vanadium monoselenide (VSe) [P6_3/mmc] by r2SCAN+SOC (remark: not the ground state) => largest spin moment on one atom 2.660 μB, largest orbital moment on one atom, in size 0.019 μB
Ir-Pt-Ag-Al compound IrPtAg2Al4 [P4mm], -1.5% uniaxial strain along [100] by r²SCAN => lattice constant c 14.39 Å, density 9.794 g/cm³, mean distance to the nearest neighbour 2.686 Å, shortest distance from Al to its first shell of neighbours 2.580 Å, longest distance from Al to its first shell of neighbours 3.173 Å, mean transverse strain 0.562 %
In3B2As5 [Imm2], +3% biaxial strain in the (100) plane by GGA-PBEsol => volume 22 Å³ per atom
Ag2GeSTe2 [Cmc2_1], -1.6% uniaxial strain along [100] by GGA-PBEsol => reflectance at 589 nm 29.75 %, refractive index at 589 nm 2.913, extinction coefficient at 589 nm 1.129, refractive index at 193 nm 1.519, extinction coefficient at 193 nm 1.929
cadmium mercury sulfide (CdHg3S4) [P-43m], on the lattice of MgHg3S4 by HSE06 => bulk modulus 68 GPa
Y-Ag-Cu-Ga compound YAgCuGa [F-43m] by GGA-PBEsol (remark: without LO-TO splitting) => top optical phonon 190 cm⁻¹
Na-Li-La-Bi compound NaLi2LaBi2 [P-3m1] by GGA-PBEsol (remark: doubtful: the gap is so narrow that the bands may be inverted) => hole mass (harmonic mean over directions) 0.270 m_e
Ti-Cu compound TiCu2 [Cmcm], +1.5% uniaxial strain along [001], other dimensions held by r²SCAN => mean distance to the nearest neighbour 2.570 Å, shortest distance from Ti to its first shell of neighbours 2.570 Å, longest distance from Ti to its first shell of neighbours 2.958 Å
Mg2Ge2BiSb3 [C2] by AK13 => hole mass (harmonic mean over directions) 0.163 m_e
PbCdS2 [P3m1], at 1 GPa by r²SCAN => volume 29 Å³ per atom
lutetium scandium antimonide (Lu3ScSb4) [Pm-3m], -1.5% uniaxial strain along [111] by PET-OMAD-S+D3(BJ) (machine-learned potential) => energy relative to the unstrained cell -0.089 meV/atom, uniaxial stress, positive in tension 0.095 GPa
Ni2CuSn [Fm-3m], -2% biaxial strain in the (111) plane by r²SCAN => density of states within about 0.2 eV of the Fermi level 0.502 states/eV per atom, mean Fermi velocity 6.581 10⁵ m/s, energy relative to the unstrained cell 10.81 meV/atom, mean in-plane stress, positive in tension -6.873 GPa
In2GaPSb2 [I-4m2] by r²SCAN (remark: doubtful: the gap is so narrow that the bands may be crossed or inverted) => calculated band gap 0.0 eV
NiSiS [Pca2_1], on the lattice of PtSiS by PBEsol+DMFT => largest lasting moment of a d shell in the paramagnet 0.010 μB, largest instantaneous moment of a d shell 1.043 μB
MoMn3S4 [P-43m] by r²SCAN (remark: doubtful) => net moment 1.4 μB per atom
cubic calcium metasilicate perovskite [Pm-3m], -2.25% biaxial strain in the (001) plane by SevenNet-0 (machine-learned potential) => energy relative to the unstrained cell 9.525 meV/atom, mean in-plane stress, positive in tension -7.344 GPa